Computed values

## TiAl (P4/mmm), L10 structure, in compression along [110], other stresses relaxed
r²SCAN results
distance between the Ti-Ti neighbours that the load stretches most (at 10% compressive strain): 2.842 Å
distance between the Ti-Ti neighbours that the load stretches most (at 12% compressive strain): 2.841 Å